* amorphous In2O3, In atom (with a share of the trapped electrons; neighbours O at 2.11, 2.12, 2.15 and 2.35 Å; nearest metal In at 3.05 Å; 4.42 Å from the defect) at interstitial H (charge -1; as a hydroxyl; nearest metals In at 2.6 Å, In at 2.7 Å, In at 2.8 Å, In at 2.8 Å and In at 2.9 Å): r2SCAN (remark: a learned potential made the glass; metals trap two of the electrons, and in HSE06 such forms are almost never as stable as charge +1; includes a lasting rearrangement of the glass) Δn$_s$ in the atomic sphere relative to the same atom without the defect 0.07
* HfZrO4 (Pc), Rh on Hf's site, net spin 1 μB at charge 0 and 0 μB at charge -1: r2SCAN (remark: the host also self-traps holes; such barriers missed their lab check, and real ones can be far lower) Marcus-theory energy barrier to hole capture, initial charge -1 0.11 eV
* dehydrogenation of the ethyl ligand, Ru(C2H5)Cp(CO)2* → Ru(C2H4)Cp(CO)2* + H*, on Ru(0001) bearing 3.1 C$_2$H$_5$ per nm², A = 1.59 nm²: harmonic transition-state theory on rev-vdW-DF2 (remark: this method missed its lab check on clean surfaces' barriers; the barrier may be too high, as the path starts above the reactants' lowest state; any barrier to entering the layer is left out; may be too fast, as any rise to the separated fragments isn't counted) log10(reaction probability per collision from the gas) at 300 °C, site blocking by the layer ignored 0.0
* amorphous mixed oxide of indium, gallium and zinc in the atomic proportions 2:1:3, O atom (bonded to 2 In and 2 Zn; 2.66 Å from the defect) at an O vacancy (charge +2; the missing O was bonded to 1 In and 3 Zn; nearest metals Zn at 1.9 Å, Zn at 2.1 Å, In at 2.5 Å, Zn at 2.6 Å and Zn at 3.1 Å): LAK on r2SCAN geometries (remark: such values missed their lab check; a learned potential made the glass) C_Q (e²qQ/h) of ¹⁷O -1.86 MHz
* gaseous Ta(SiH3)Cl4, name: tetrachloro(silyl)tantalum: binary-encounter-Bethe (BEB) theory on G0W0 levels//ωB97X-D3(BJ) (remark: not checked against measurements) total electron-impact ionization cross section at 70 eV 22.7 Å², total electron-impact ionization cross section at 100 eV 21.6 Å², total electron-impact ionization cross section at 200 eV 16.5 Å², total electron-impact ionization cross section at 500 eV 9.36 Å², total electron-impact ionization cross section at 1000 eV 5.60 Å²
* clean Si(111)-2×2 with adatoms, reaction Si3H8(g) → Si2H5* + SiH3* (dissociative adsorption; Si2H5 goes to the Si adatom and SiH3 to the Si rest atom) at an adatom and the nearest rest atom (bare Si and bare Si), 1.54 nm² cell: transition-state theory on rev-vdW-DF2//r2SCAN+rVV10 (remark: r2SCAN+rVV10 missed its lab check on barriers) log10(k/s⁻¹) from the adsorbed state at 800 °C 9.6, log10(k/s⁻¹) from the adsorbed state at 1000 °C 10.0
* amorphous In-Ga oxide (In:Ga = 3:1), O atom (bonded to 3 In; 3.02 Å from the defect) at an O vacancy holding two H (charge +2; as one H on metal and a hydroxyl; the missing O was bonded to 3 In and 1 Ga; nearest metals In at 2.1 Å, Ga at 2.2 Å, In at 2.2 Å, In at 2.5 Å and In at 3.4 Å): HSE06 on r2SCAN geometries (remark: such values missed their lab check; a learned potential made the glass) C_Q (e²qQ/h) of ¹⁷O 5.03 MHz
* (0001)-oriented beta-Si$_3$N$_4$ with surface concentrations of 6.0 NH$_2$/nm2 and 6.0 NH/nm2, reaction N-H* + N-Sn(NMe2)3* → (N)2Sn(NMe2)2* + HNMe2 (later ligand exchange; following N-H* + Sn(NMe2)4 → N-Sn(NMe2)3* + HNMe2; the grafted Sn is bonded to one NH of the surface), simulation cell of area 1.50 nm²: transition-state theory on HSE06-D3(BJ)//r2SCAN+rVV10 with a CCSD(T) cluster correction (remark: r2SCAN+rVV10 missed its lab check on barriers; may be largely strain) log₁₀(k/s⁻¹) for barrier crossing at 100 °C -5.5, log₁₀(k/s⁻¹) for barrier crossing at 200 °C -1.7, log₁₀(k/s⁻¹) for barrier crossing at 300 °C 0.8, log₁₀(k/s⁻¹) for barrier crossing at 400 °C 2.5